First-principles data

- bixbyite In2O3, Ti_In–N_O pair, charge +1, spin 1/2, on the In site with 6 O at a mean 2.19 Å, about C1 symmetry, nucleus: In with 5 O at 2.18 to 2.21 Å and 1 N at 2.28 Å, 2.28 Å from the atom with the most spin: PBEsol on HSE06 geometries (remark: this charge is never the stable one) indium-115 quadrupole coupling constant eQV_zz/h 160 MHz, Voronoi spin population of the atom -0.001 electrons
- the reaction MoH2(EtCp)2* → MoH2(cyclo[C(CHCH3)CHCHCHCH])(EtCp)* + H* on Mo(110) precovered with 9.1 H per nm², 1.75 nm² cell: RPBE//rev-vdW-DF2 saddle-point energy with respect to the gaseous reactant -0.77 eV, ΔEa,app (covered − clean), with gas-phase reference states 0.92 eV
- gas-phase reaction Hf(CH3O)3F + CH3OH → Hf(CH3O)4 + HF: transition-state theory with Eckart tunneling on ωB97M-V//ωB97X-D3(BJ) (remark: this method missed its lab check on rates; in ωB97M-V at 300 °C it's limited by the products' separation, so only an upper bound) base-10 logarithm of the high-pressure-limit probability of reaction per collision at 100 °C -8.0, base-10 logarithm of the high-pressure-limit probability of reaction per collision at 200 °C -6.7, base-10 logarithm of the high-pressure-limit probability of reaction per collision at 300 °C -6.0, base-10 logarithm of the high-pressure-limit probability of reaction per collision at 400 °C -5.6
- adsorbate-free W(110), surface W atom (bonded to 10 W, and to Cl and Si of the adsorbate; 0.1 Å above the adsorbate-free surface's top heavy atom; one of 2 alike) beside the adsorbed product of the step SiCl4 → SiCl3* + Cl*, adsorbed at a surface density of 0.88 × 10¹⁴ per cm²: RPBE ΔSCF on r²SCAN+rVV10 geometries (remark: its lab check passed, but had no case like this; the product may have lower forms) BE(W 4f7/2) relative to the Fermi edge with single-line experimental calibration 31.31 eV, W 4f7/2 chemical shift referenced to the substrate's own W 4f7/2 line -0.08 eV
- ligand substitution reaction [Ga(NH2OH)2(H2O)4]³⁺ + NH2OH → [Ga(NH2OH)3(H2O)3]³⁺ + H2O in water, ligand, in any protonation state: hydroxylamine: DLPNO-CCSD(T)/CBS//B3LYP-D4 plus ωB97M-V/SMD solvation with no outer waters (remark: the same calculation in ωB97M-V/SMD missed its lab check; the method's mean absolute error on like measurements is 9.5 log units) log10 of the stability constant at 25 °C 4.7
- H_i defect in amorphous Ga-Sn oxide, cation ratio Ga:Sn = 1:1: HSE06 (relaxed in HSE06) (remark: a learned potential made the glass; not checked against measurements; the RPA puts such levels lower in energy; some of its traps are shallow in r2SCAN, and may ionise in a larger cell) spread (1σ) of the +1/-1 defect transition level over sites 0.17 eV, std. dev. of ε(+1/-1) across sites, each charge state taken after any hop to lower energy 0.18 eV
- amorphous In-Ga-Zn oxide (In:Ga:Zn = 2:3:1), O atom (bonded to 1 In and 3 Ga; to 1 In and 2 Ga without the defect; 3.44 Å from the defect) at interstitial H (charge -1; as a hydroxyl; nearest metals Zn at 2.3 Å, Zn at 2.4 Å, In at 2.6 Å, Ga at 2.6 Å and Ga at 2.7 Å): LAK on r²SCAN geometries (remark: such values missed their lab check; a learned potential made the glass; metals trap two of the electrons, and in HSE06 such forms are almost never as stable as charge +1; includes a lasting rearrangement of the glass) C_Q (e²qQ/h) of ¹⁷O -1.92 MHz
- TiSi2 (space group Fddd), free-standing 0.87 nm thick (111) film, with a the shortest axis and c the longest, 14 atomic layers, both faces Si-terminated and cut 0.28 Å above the next Si layer, with 4.4 O atoms/nm² adsorbed in an ordered layer on the top face: DFT (r2SCAN) (remark: partly reconstructed from the ideal cut) electronic density of states D(EF) per atom of the conducting material 0.488 states/(eV atom)